crystal & space group & system & method & remark & result \\
\hline
(112̄0)-oriented BaMgBiH surface & P3m1 & thickness t = 9.6 Å & r2SCAN & - & surface energy 0.59 J/m² \\
(1 0 0)-oriented Cs₂GeI₄ surface & I4/mmm & thickness t = 11.6 Å & HSE06 & - & ionization potential 5.10 eV \\
TiPt & - & slab cut parallel to the (110) plane, thickness ≈ 8 Å, Au substituted for the outermost Pt & HSE06 & - & work function 4.30 eV \\
Zr2RhAu6 & C2/m & (010) surface, 5.8 Å film & HSE06 & doubtful: it includes the strain energy of another functional's geometry & surface energy 1.57 J/m² \\
ordered Si₀.₅Ge₀.₅C & Cm & - & HSE06 & - & energy of mixing from SiC and GeC in the P63mc structure 6.972 meV/atom \\
InGaSb2 & I-42d & (110) surface, 8.9 Å film & HSE06 & - & ionization potential 4.91 eV \\
Co₂Ge & - & slab cut parallel to the (100) plane, thickness ≈ 7 Å, Ni substituted for the outermost Co & HISS & doubtful: the run may have ended in a false, metastable or unconverged electronic or spin state & work function 4.59 eV \\
(1 1 0)-oriented Ir₄Co surface & I4/m & thickness t = 8.4 Å & HSE06 & - & calculated band gap 0.00 eV \\
Rb2Mn3S4 & C2/m & neutral Rb interstitial, 36-atom cell & HSE06 & not the ground state & calculated widest gap near the Fermi level 1.742 eV; net spin moment of the cell 59 μB; largest spin moment on one atom 4.417 μB \\
(1 0 1)-oriented Nb₄AlB surface & P4/mcc & thickness t = 5.8 Å & MACE-MPA-0 (machine-learned potential) & - & surface energy 2.23 J/m² \\
HgGa₄Sb₄Te & R3m & - & PBEsol & - & volume 29.6 Å³ per atom \\
(112̄0)-oriented ordered Ba₀.₅Ca₀.₅S surface & P6₃/mmc & thickness t = 8.3 Å & PBEsol & - & electron affinity 1.76 eV \\
Tl₂ReCl₆ & Fm3̄m & Pb_Tl, sublattice concentration 1/8 & LDA & not the ground state; doubtful: it includes the strain energy of another functional's geometry & substitution energy 0.15 eV \\
Y4BiAs2Se & P2/m & neutral Bi interstitial, 32-atom cell, from the pure elements & r2SCAN+SOC & doubtful: it includes the strain energy of another functional's geometry & defect formation energy 3.74 eV \\
Ca4PdIn & C2/c & (001) surface, 11.2 Å film & r2SCAN & - & work function 2.90 eV \\
PtNiAl₃ & P3m1 & - & PET-OMat-S (machine-learned potential) & - & bulk modulus 140 GPa \\
SrSc2O4 & Cmcm & neutral O vacancy (next to 4 Sc), 42-atom cell & GW (G₀W₀@PBEsol) & - & calculated widest gap near the Fermi level 2.320 eV; calculated gap between filled and empty levels 1.592 eV \\
SiSn & Pnnm & (110) surface, 9.8 Å film, hydrogen-capped & HSEsol & - & ionization potential 5.11 eV \\
Mn2Fe3Ni2 & C2/m & (100) surface, 14.8 Å film & PBEsol & not the ground state; doubtful & density of states within about 0.2 eV of the Fermi level 1.374 states/eV per atom; spin polarisation near the Fermi level -10.46 %; largest spin moment on one atom 2.530 μB \\
InAl3P4 & Cm & neutral In vacancy, 48-atom cell & BEEF-vdW & doubtful: the moment doesn't fit the electron count, so bands are partly filled on this k-mesh & calculated widest gap near the Fermi level 1.500 eV; calculated gap between filled and empty levels 0.000 eV \\
SrAuAs & P6̄m2 & Cu_Au (site 2 of 2), sublattice concentration 1/12 & SevenNet-l3i5 (machine-learned potential) & - & substitution energy 0.39 eV \\
cubic TaC & - & Ir_Ta, sublattice concentration 1/16 & PBEsol & - & density of states within about 0.4 eV of the Fermi level 0.353 states/eV per atom \\
Sr₂ZrPbO₆ & P2₁/c & Bi_Zr, sublattice concentration 1/4 & r2SCAN & - & net spin moment of the cell 0.999 μB; largest spin moment on one atom 0.132 μB \\
InGa₆As₆Sb & Cm & neutral As_Ga (site 6 of 6), 42-atom supercell, referenced to the pure elements & PET-OMat-S (machine-learned potential) & - & defect formation energy 1.56 eV \\
Ta₂VO₆ & P3̄1m & neutral vanadium interstitial, 27-atom supercell, referenced to the pure elements & HSE06 & doubtful: it includes the strain energy of another functional's geometry & defect formation energy 0.24 eV \\
(101̄0)-oriented LaPd₂Ga surface & P6₃/mmc & thickness t = 11.4 Å & r2SCAN+SOC & doubtful: it includes the strain energy of another functional's geometry & surface energy 1.43 J/m² \\
AgBi₂O₃F & P2₁/m & - & r2SCAN & - & hole mass (harmonic mean over directions) 1.100 m_e \\
Cs2Al2P2S & C2/m & (010) surface, 9.9 Å film & r2SCAN+rVV10+SOC & - & electron affinity 1.78 eV \\
Cd2SSe & I-42d & (110) surface, 8.4 Å film & Stillinger-Weber (force field) & - & surface energy 0.85 J/m² \\
ordered Cd₀.₆Hg₀.₄Se & Imm2 & - & HSE06 & - & energy of formation -0.57 eV per atom \\
(1 0 0)-oriented Sc₆Zr₂O surface & C2/m & thickness t = 11.6 Å & PBEsol & - & density of states within about 0.2 eV of the Fermi level 1.151 states/eV per atom \\
RaSrBr₄ & R3̄m & Y_Sr, sublattice concentration 1/4 & HSE06 & doubtful: it includes the strain energy of another functional's geometry & substitution energy 2.65 eV \\